Simulation summary

Compound; Symmetry; System; Method; Remark; Result
the aqueous cleavage of the In-O bond of [In(OH)3-OSi(OH)3]⁻ (a cluster model of a silicate of In) by F⁻; -; 3 further explicit waters, etchant at 1 mol/L, a path on which the metal first binds the new group; LC-ωPBE-D3(BJ)/SMD//B3LYP-D4; "this method missed its lab check; continuum solvation is poor at so high a charge; includes the metal's uptake of water; the metal may hold too few waters; forms with a further bridge, which can be much lower, were left out"; "free energy of the pre-reaction complex with respect to the isolated reactants at 25 °C 22.3 kJ mol⁻¹; first transition-state free energy referenced to the reactants at infinite separation (indium–fluorine bond formation, 25 °C) 34.8 kJ mol⁻¹; Gibbs free energy of the first intermediate (bond intact, new non-water ligand on the metal) relative to the separated reactants at 25 °C 17.7 kJ mol⁻¹; TS2 free energy vs. free reactants (2 H transfers, 25 °C) 48.7 kJ mol⁻¹; free energy of intermediate 2, with the bond unbroken and a new non-aqua ligand on the metal centre, relative to the isolated reactants at 25 °C 44.7 kJ mol⁻¹; ΔG‡ for In-O bond cleavage via TS3 measured from the separated reactants at 25 °C 48.7 kJ mol⁻¹"
single Cr atom on defective monolayer h-BN (free-standing, 4-atom vacancy: one N and its three first neighbours); -; at the relaxed adatom position; r²SCAN+rVV10; -; "Bader partial charge of chromium 1.53 e; local magnetic moment on the Cr atom from Hirshfeld partitioning 3.28 μB; net spin moment 0 μB; closest Cr–N distance 1.86 angstrom"
2×1-reconstructed (100) face of silicon with one hydrogen atom chemisorbed on every dimer atom; -; "band of the antisymmetric deformation of CH3 bonded to N (the higher in wavenumber of 2 such; one mode per cell) at the reacting site after the step Si-H* + Hf(NEtMe)4 → Si-NEtMe* + HfH(NEtMe)3, cell area 1.2 nm²"; DFT (PBEsol); "not checked against measurements; the product may have lower forms; rough, from few k-points"; total in-plane IR intensity per cell (both components added) 27 km/mol
a-In-Zn-O (cation ratio In:Zn = 1:3); -; "O atom (of a hydroxyl; neighbours Zn at 1.99 Å (which has 4 O), Zn at 2.01 Å (4 O), Zn at 2.02 Å (4 O); H at 0.995 Å; 1.0 Å from the defect) at interstitial H (charge +1; as a hydroxyl; nearest metals Zn at 2.5 Å, Zn at 2.5 Å, Zn at 2.5 Å, Zn at 2.6 Å and Zn at 2.7 Å)"; r²SCAN with a full core hole; "such values missed their lab check; a learned potential made the glass"; "O K-edge XAS onset shift vs. the same atom in the defect-free structure 1.94 eV; ΔE_centroid (O K-edge XAS, relative to the same atom without the defect) 1.25 eV"
Al(iPr-amd)(C2H5)* → Al(C2H5)* + iPr-amd* on Al/Co-terminated CoAl(110); -; iPr-amd: N,N'-diisopropylacetamidinate; harmonic transition-state theory on optB88-vdW//rev-vdW-DF2; the same calculation in rev-vdW-DF2 missed its lab check on barriers; "log10 of the rate constant of the forward reaction in s⁻¹ at 200 °C 4.9; log10 of the rate constant of the forward reaction in s⁻¹ at 300 °C 6.0; log10 of the rate constant of the forward reaction in s⁻¹ at 400 °C 6.7; log10 of the backward rate constant in site⁻¹ s⁻¹ at 300 °C and unit coverages 7.4"
hydroxylated monoclinic ZrO2 (-111) surface with a bridging OH density of 4.5 nm⁻²; -; "reaction O-H* + Ru(EtCp)2 → O-Ru(EtCp)* + EtCpH (Ru(EtCp)2 = bis(ethylcyclopentadienyl)ruthenium) at a full inhibitor layer of acetylacetone (enol) (bound by Hacac + OH* → C5H7O2* + H2O; 3.0 per nm²), cell footprint 1.33 nm², gas pressure set to 10 Pa"; transition-state theory on HSE06-D3(BJ)//r²SCAN+rVV10; "not checked against measurements; from a constrained structure, not a true saddle; the final products' energy is unknown; with estimated vibrations"; "log10(net TOF / s⁻¹) at 150 °C, without competing reactions -62.1; log10(net TOF / s⁻¹) at 250 °C, without competing reactions -50.6; log10(net TOF / s⁻¹) at 350 °C, without competing reactions -42.7"
C-doped 180° (010) domain wall (C on the Hf site) in the polar orthorhombic Pca2_1 phase of Hf0.5Zr0.5O2; -; tetragonal mode flipped at the wall with zero polar-layer shift (local Pbca stacking), (001)-layered cations, defect charge 0, located at (0, 0, 0) of the nonpolar prototype cell, areal defect density 1/(53 Å²); r²SCAN on r²SCAN+rVV10 geometries; "not checked against measurements; the two domains differ here, though by symmetry they shouldn't"; "defect binding energy at the domain wall, where positive values favour binding -0.004 eV; absolute energy difference between the two domains 0.382 eV"
*NH3 + *F → *NH2 + *HF on Mo(110); -; -; rev-vdW-DF2; this method missed its lab check; E_TS − E_IS, with the reactants adsorbed separately as the initial state 0.96 eV
Tl at the fcc Au Σ7 (321)[-111] symmetric tilt GB; -; substitutional at an Au site 2.0 Å from the GB plane, one solute per 0.95 nm²; DFT (r2SCAN); this method missed its lab check; impurity segregation energy with respect to the substitutional position in bulk Au (negative = attractive) -0.36 eV
Ru(0001)-(2×2)-O surface (0.25 ML, hcp sites); -; reaction N2H4 → NHNH2* + H* (dissociative adsorption), 1.01 nm² surface cell; transition-state theory on rev-vdW-DF2//r²SCAN+rVV10; r2SCAN+rVV10 missed its lab check on barriers; "log10 of the rate constant in s⁻¹ from the adsorbed state at 100 °C 8.6; log10 of the rate constant in s⁻¹ from the adsorbed state at 200 °C 9.3; log10 of the rate constant in s⁻¹ from the adsorbed state at 300 °C 9.9; log10 of the rate constant in s⁻¹ from the adsorbed state at 400 °C 10.2"
Ga2O3 in the amorphous phase; -; "Ga atom (bonded to 5 O; 3.61 Å from the defect) at interstitial H (charge -1; as H on metal; nearest metals Ga at 1.7 Å, Ga at 1.8 Å, Ga at 2.6 Å, Ga at 3.2 Å and Ga at 3.4 Å)"; DFT (r2SCAN); "such values missed their lab check; a learned potential made the glass; usually not the lowest form at this charge; the sign means little, as η is near 1"; "⁷¹Ga QCC (C_Q) 17.1 MHz; asymmetry parameter of the nuclear quadrupole interaction 0.91"
Al-site S at the commensurate NiAl(110)/3C-SiC(111) heterointerface, Si-terminated on the SiC side; -; one solute atom per 1.16 nm², with SiC strained 1.4% and -0.6% to fit a 10:14 surface-cell match at 10.9° rotation; DFT (r2SCAN); "this method missed its lab check; an idealized interface, with no sites tried inside the SiC; includes a transfer of charge that parted faces wouldn't have"; "Δ(2γ_int) per solute atom in the Rice-Wang model, solute on the SiC fracture surface (negative = embrittling) -0.74 eV; change in ideal work of separation per unit area on solute segregation, solute remaining on the SiC surface -0.10 J/m2"
gaseous GeH3(NEtMe); -; name: (ethylmethylamino)germane; ωB97M-V//ωB97X-D3(BJ); -; cation relaxation energy (E_relaxed − E_neutral geometry) -0.62 eV
the aqueous cleavage of the Si-O bond of SiF3-OSiH3 (a cluster model of SiO2) by HF2⁻; -; 3 further explicit waters, etchant at 1 mol/L, associative path; PBE0-D3(BJ)/SMD//B3LYP-D4; "this method missed its lab check; the change with temperature is unreliable; rough, as its top isn't a saddle"; common logarithm of the transition-state theory (TST) rate per bond per second in 1 molar etchant at 80 °C 7.1
α-cristobalite SiO2(101) surface with 4.9 single silanol groups per nm²; -; "C atom (in C6H20HfN3O3Zr; bonded to 3 H and N; one of 6 alike) of the adsorbed product of the step Zr-O-H* + Hf(NMe2)4 → Zr-O-Hf(NMe2)3* + HNMe2 (earlier: ZrCl4 binds at O-H and loses Cl as HCl, then H2O replaces the grafted group's Cl with OH, releasing HCl (three times)), areal coverage of 0.61 per square nanometer"; r²SCAN ΔSCF on r²SCAN+rVV10 geometries; "its lab check passed, but had no case like this; the product may have lower forms"; C 1s core-level binding energy (CLBE, from the surface's pre-adsorption vacuum level, aligned to one measured peak) 290.75 eV
antiparallel-stacked bilayer HfSe2 (AbC CbA); -; 1 GPa pressure applied perpendicular to the layers, first letter is the lowest site, anion sites in capitals; rev-vdW-DF2; "not checked against measurements; sensitive to the choice of valence shells"; "relative energy (enthalpy) vs. AbC AcB stacking 104.94 meV per unit cell; spacing of the atomic planes bounding the van der Waals gap 3.465 angstrom"
initially clean Cu(110) after adsorption of 5.6 N atoms per nm²; -; 0.72 nm² surface cell; r²SCAN+rVV10; "a rebuilt layer, which a real surface needn't reach; from a provisional projection"; "mean N-Cu ICOHP for added nitrogen bonded to 4 Cu -3.30 eV; ICOBI bond index of the N–Cu bonds, averaged over added N with Cu coordination number 4 0.42"
2×1-reconstructed Si(001), otherwise H-terminated; -; "reaction Si2H6(g) → SiH3* + SiH3* (dissociative adsorption; SiH3 goes to the Si atom and SiH3 to the Ge atom) at the two atoms of one dimer (bare Si and bare Ge), 2.36 nm² surface cell"; transition-state theory on ωB97M-V//r²SCAN+rVV10; r2SCAN+rVV10 missed its lab check on barriers; "base-10 logarithm of the per-site rate (s⁻¹, per free site) of barrier crossing from the gas at 1 Torr and 400 °C 0.6; base-10 logarithm of the per-site rate (s⁻¹, per free site) of barrier crossing from the gas at 1 Torr and 600 °C 0.9; base-10 logarithm of the per-site rate (s⁻¹, per free site) of barrier crossing from the gas at 1 Torr and 800 °C 1.1; base-10 logarithm of the per-site rate (s⁻¹, per free site) of barrier crossing from the gas at 1 Torr and 1000 °C 1.2; log10 of the rate constant in s⁻¹ from the adsorbed state at 400 °C 6.9; log10 of the rate constant in s⁻¹ from the adsorbed state at 600 °C 8.1"
reaction ring-C6* → chain-C6* on Si-terminated tetragonal MoSi2(112); -; chain-C6: a chain of bare carbon atoms, ring-C6: a ring of bare carbon atoms; RPBE//rev-vdW-DF2; "not checked against measurements; a pose that displaces a surface atom is lower"; ΔE_rxn (species adsorbed separately) -1.98 eV
gas-phase reaction Sc(vinyl)Cl2 → ScCl2 + vinyl; -; -; r²SCAN-D4//PBE0-D3(BJ); not checked against measurements; ΔH_diss(298 K) of the bond 325.6 kJ mol⁻¹
4H-SiC; P63mc; Zr migration by the interstitial mechanism, path: the lowest for long-range travel within one plane, charge 0; hybrid DFT (HSE06); "a change of spin could lower the barrier; the supercell may bias an open shell's anisotropy; not checked against measurements"; "strain derivative of the migration barrier for biaxial strain in the (001) plane (tensile positive) -94 meV/%; smallest signed change in migration barrier per unit tensile strain over all orientations, uniaxial stress along [100] -72 meV/%; largest (most positive) strain coefficient of the migration energy among orientations, under uniaxial tension along [100] -20 meV/%"
an N vacancy near the interface of Si3N4 on Si(111); -; 3.6 Å into the amorphous Si3N4 from interface 2, at a site bonded to 3 Si; hybrid DFT (HSE06); "one site in one model; one charge is only metastable; the glass itself may hold the carrier; includes a wider rearrangement of the stack; its rebonding leaves an atom further out short of a bond; not converged with the cell's size; this method missed its lab check"; "defect level (+1/-1) above E_V of a-Si3N4 2.55 eV; trap level (+1/-1) below E_C of a-Si3N4 1.90 eV"
product complex of the gas-phase reaction Hf(CH3O)3Cp + SiH3OH → Hf(OSiH3)(CH3O)2Cp + CH3OH; -; "singlet; second reactant: a molecular model of a lone silanol, in its smallest model; surface modeled: silica"; ωB97M-V//ωB97X-D3(BJ); not checked against measurements; relative enthalpy at 298 K (vs. separated reactants) -66.3 kJ mol⁻¹
(2×1) Ge(100) with one fluorine atom chemisorbed on each atom of the surface dimers; -; etch step (*Ge)2(*GeF)GeF + F2(g) → (*Ge)2GeF2 + *GeF2 (F2 breaking the Ge-Ge dimer bond), 1.28 nm² surface cell; RPBE//r²SCAN+rVV10; not checked against measurements; ΔE_rxn from isolated reactants to product -5.74 eV